Calculated properties

formula	symmetry	theory	width of the hyperbolic frequency range [eV]	interband ε_2 averaged over 800–2500 nm
BaMg2Ga2	I4/mmm	DFT (r2SCAN)	0.00	18
CeNi2Si2	I4/mmm	DFT (r2SCAN)	0.00	37
AuAgPt	C2/m	DFT (r2SCAN)	0.00	31
Al4Pd5Zr	P4/mmm	DFT (r2SCAN)	0.00	23